First-principles data

tetragonal WGe2 (I4/mmm, #139) by PBEsol → length of lattice vector a 3.305 Å, unit-cell edge length c 8.193 Å; vs experiment: a = 3.32, c = 8.192 Å (β, MoSi2 type, synthesised at high pressure)
cubic Mn6Ni16P7 (Fm-3m, #225), Cl_{P} defect (site 1 of 2), 1 in 7 by PBEsol → length of lattice vector a 10.86 Å, mean distance between the dopant and its 8 nearest neighbours 2.228 Å, lattice volume change on a per-atom basis 0.709 %
cubic LiPd2Sb (Fm-3m, #225) by PBE → length of lattice vector a 6.369 Å
TiIrO4, (100) film, about 10 Å thick ({110} on the underlying tetragonal axes) by PBEsol → length of lattice vector a 3.058 Å, cell parameter along the b axis 6.442 Å, average nearest-neighbor distance 1.919 Å, thickness between the outermost atoms 8.779 Å
trigonal ordered Sn1.5Ge0.5C (P3m1, #156) by rev-vdW-DF2 → length of lattice vector a 3.790 Å, unit-cell edge length c 19.37 Å
tetragonal Ru2ZnSi (P4/mmm, #123) by PBEsol → length of lattice vector a 2.914 Å, unit-cell edge length c 6.016 Å, D_calc 9.609 g/cm^3, average nearest-neighbor distance 2.519 Å, minimum nearest-neighbour distance 2.485 Å
MoSiC2 (P63mc) by PBE → length of lattice vector a 3.113 Å, unit-cell edge length c 11.19 Å, D_calc 5.235 g/cm^3, average nearest-neighbor distance 1.937 Å, minimum nearest-neighbour distance 1.884 Å
SnGe3SSe3 (Pm) by r2SCAN+rVV10 → length of lattice vector a 4.549 Å, cell parameter along the b axis 3.835 Å, unit-cell edge length c 10.95 Å